DFT results

Crystal & Space group & Case & Theory & Remark & Result \\
\hline
Sb4Se3Te3 & - & sheet & PBEsol+D3 & - & calculated largest gap near EF 0.523 eV; calculated E_gap (HOMO-LUMO) 0.523 eV \\
CuPt-ordered GaAlAs₂ & #160 & Se-for-As substitution (next to 1 Al and 3 Ga), 1 out of 14 & PET-OMat-S (machine-learned potential) & - & energy of substitution -0.18 eV \\
In₃Ga₃S₃Te₂Se & - & 2D sheet & LDA & doubtful & electron affinity (EA) 3.76 eV \\
Li₅Al₄ & #164 & - & GGA-PBEsol & - & volume 15.9 Å^3/atom \\
LaPd2Sb2 & P4/nmm & (100) surface, 6.9 Å film & r²SCAN & doubtful: it includes the strain energy of another functional's geometry & surface energy per unit area 0.82 J m⁻² \\
ScVGe₄ & #22 & (1 1 0)-oriented surface, thickness t = 4.3 Å & GGA-PBEsol & - & average nearest-neighbor distance 2.571 Å; geometric slab thickness excluding atomic radii 2.696 Å; shortest interatomic contact 2.537 Å \\
CoNi₂Si₆ & #164 & - & GGA-PBE & - & calculated energy gap 0.00 eV \\
Sc₂O₂Se & #139 & Cl-for-Se substitution, 1 out of 5 & AM05 & - & calculated largest gap near EF 1.832 eV; calculated E_gap (HOMO-LUMO) 0.000 eV \\
KNaLi₂Te₂ & #51 & (1 1 0)-oriented surface, thickness t = 7.0 Å & HSE & - & calculated smallest direct gap 2.503 eV \\
AlBNAs & P-6m2 & - & MACE-MPA-0+D3(BJ) (machine-learned potential) & doubtful: it relaxed to a cell whose proportions differ from the given one's by over 8% & volume 13.6 Å^3/atom \\
Sn2GeSeTe2 & P3m1 & (11-20) surface, 8.5 Å film & LDA & - & electron affinity (EA) 4.27 eV \\
VMoN2 & P-6m2 & (11-20) surface, 7.1 Å film & GGA-PBE & - & density of states within about 0.2 eV of the Fermi energy 0.579 states/eV per atom \\
AgInCl₄ & #12 & 2D sheet, 2L & revTPSS & - & electron affinity (EA) 4.50 eV \\
Al₂Ga₂Te₂SeS & - & 2D sheet & GGA-PBEsol & - & alloy formation energy referenced to the corresponding Ga₄Te₂SeS and Al₄Te₂SeS sheets -9.792 meV/atom \\
InY₂AlN₄ & #156 & (112̄0)-oriented surface, thickness t = 5.4 Å & HSE06@PBE & - & electron affinity (EA) 2.68 eV \\
GaAl₃O₆ & #146 & Pb-for-Al substitution (site 2 of 3), 1 out of 12 & PET-OMat-S (machine-learned potential) & - & energy of substitution 8.03 eV \\
Ti₂CN & #164 & - & GGA-PBE & - & a-axis lattice constant 2.990 Å; unit cell dimension c 5.141 Å \\
TiCoSi4 & Amm2 & (010) surface, 3.5 Å film & r²SCAN & - & surface energy per unit area 1.43 J m⁻² \\
SiGeO₄ & #20 & - & MACE-MPA-0 (machine-learned potential) & - & volume 15.7 Å^3/atom \\
MoRh & #187 & (112̄0)-oriented surface, thickness t = 5.5 Å & GGA-PBEsol & - & density of states within about 0.2 eV of the Fermi energy 1.157 states/eV per atom \\
HfOS & #198 & (0 0 1)-oriented surface, thickness t = 11.3 Å & r2SCAN+rVV10 & - & calculated energy gap 2.48 eV \\
TiVZn₆ & #123 & - & r²SCAN & - & density of states within about 0.4 eV of the Fermi energy 0.568 states/eV per atom \\
Sn2SSe3 & Pc & Sb substituting for Sn (next to 2 S and 4 Se), 25% Sb & r2SCAN+D3(BJ) & - & a-axis lattice constant 6.193 Å; lattice parameter b 7.596 Å; unit cell dimension c 6.573 Å; average nearest-neighbor distance at the 6-coordinate dopant site 2.723 Å; relative change in mean atomic volume 1.050 % \\
Pb₂SeTe & #166 & (112̄0)-oriented surface, thickness t = 4.4 Å & LDA & - & E_vac − E_VBM 4.84 eV \\